First-principles data

Q: What does DFT-r2SCAN give for LiSbSe2 (Fd-3m)?
A: The m*<sub>DOS</sub>,e is 1.40 m0, the minimum directional electron effective mass is 0.29 m0, the largest principal value of the conduction-band effective mass tensor is 0.29 m0, the interband spacing to the next-higher band at the electron band edge is 0.46 eV, the hole DOS mass is 6.91 m0 and the minimum eigenvalue of the hole effective-mass tensor is 0.87 m0.

Q: What does r²SCAN+rVV10 give for MnSe (P63/mmc)?
A: The magnetic moment is 0.0 Bohr magnetons per atom.

Q: What does DFT-r2SCAN give for epsilon-InSe (P-6m2)?
A: The electronic dielectric permittivity ε<sub>el</sub> (r2SCAN meta-GGA) is 7.23.
In experiments on InSe (phase not stated), the electronic permittivity is 6.2 (in the basal plane).

Task: estimate the DFT-r2SCAN result for ordered PdCd<sub>0.5</sub>Zn<sub>0.5</sub> (P4/mmm).
Answer: mean atomic volume 15 A^3/atom

Task: estimate the DFT-r2SCAN result for Co<sub>3</sub>ReLiP<sub>12</sub> (R-3).
Answer: mean atomic volume 14 A^3/atom

Task: estimate the DFT-r2SCAN result for Cs2CdO2 (I4/mmm).
Answer: m<sub>e</sub>* 0.71 m0

Task: estimate the r²SCAN, from the Fermi surface result for orthorhombic manganese monophosphide (Pnma).
Answer: average unscreened plasma frequency 2.57 eV

Task: estimate the DFT-HSE06 result for calcium dioxide (CaO<sub>2</sub>) (Pnma) (remark: without LO-TO splitting).
Answer: ω<sub>max</sub>(Γ) 958 cm-1